First-principles data

r2SCAN+rVV10 run on Ca2BrClF2 [P4mm] finished: root-mean-square displacement of Ca along one axis at 298 K = 0.099 Å, root-mean-square displacement of Br along one axis at 298 K = 0.104 Å, root-mean-square displacement of Cl along one axis at 298 K = 0.110 Å, root-mean-square displacement of F along one axis at 298 K = 0.100 Å
r2SCAN+rVV10 run on TlAgI2 [I4/mcm] finished: root-mean-square displacement of Tl along one axis at 298 K = 0.197 Å, root-mean-square displacement of Ag along one axis at 298 K = 0.211 Å, root-mean-square displacement of I along one axis at 298 K = 0.155 Å
r2SCAN+rVV10 run on CsGdSiS4 [P212121] finished: root-mean-square displacement of Cs along one axis at 298 K = 0.163 Å, root-mean-square displacement of Gd along one axis at 298 K = 0.105 Å, root-mean-square displacement of Si along one axis at 298 K = 0.102 Å, root-mean-square displacement of S along one axis at 298 K = 0.114 Å
r²SCAN run on CuInSiS4 [I-4] finished: root-mean-square displacement of Cu along one axis at 298 K = 0.127 Å, root-mean-square displacement of In along one axis at 298 K = 0.104 Å, root-mean-square displacement of Si along one axis at 298 K = 0.093 Å, root-mean-square displacement of S along one axis at 298 K = 0.104 Å